DFT results

| crystal | symmetry | case | theory | result | lab value |
|---|---|---|---|---|---|
| Ba3Al2P4 | Pnma, orthorhombic | - | DFT-r2SCAN | density 3.97 g/cm³; energy above competing phases -14 meV/atom; cohesive energy 4.17 eV/atom | Ba3Al2P4 (orthorhombic): density = 4.042 g/cm³ (200 K, calculated from X-ray cell) |
| Mg2Al2Te2S3 | P-3m1 | - | r2SCAN+rVV10 | density 3.49 g/cm³; energy above competing phases 34 meV/atom; cohesive energy 3.98 eV/atom | - |
| LaMn2Si2 | I4/mmm, tetragonal | - | DFT-r2SCAN | density 5.47 g/cm³; energy above competing phases -81 meV/atom; cohesive energy 4.58 eV/atom; states at Fermi level 0.58 per eV per atom | - |
| La4Mo2O11 | P42/n, tetragonal | - | DFT-r2SCAN | density 6.39 g/cm³; energy above competing phases -11 meV/atom; cohesive energy 6.62 eV/atom | - |
| Ca2LaSbO6 | Pc, monoclinic | spin polarization neglected | DFT-r2SCAN | density 5.31 g/cm³; cohesive energy 5.69 eV/atom | - |
| SrReO4 | P21/c | - | DFT-r2SCAN | density 6.49 g/cm³; cohesive energy 5.80 eV/atom | - |
| YZr2N | Cmmm, orthorhombic | - | DFT-r2SCAN | density 5.95 g/cm³; energy above competing phases 84 meV/atom; cohesive energy 6.02 eV/atom; states at Fermi level 0.84 per eV per atom | - |
| Sr3Hf2O7 | Ccce, orthorhombic | - | DFT-r2SCAN | density 6.96 g/cm³; energy above competing phases 11 meV/atom; cohesive energy 6.69 eV/atom | - |